DFT results

formula	symmetry	case	theory	distance between Li and its 3 nearest C neighbours [Å]	Li–C stretching force constant for the 3 nearest C neighbors [eV/Å²]	separation between lithium and its 4th closest neighboring carbon atom [Å]	Li–C stretching force constant for the 4th nearest C atom [eV/Å²]
4H-silicon carbide	P6₃mc	Li_Si, 4H polytype, quasi-cubic (k) Si site, charge -3	DFT-r2SCAN	2.04	3.2	2.07	2.8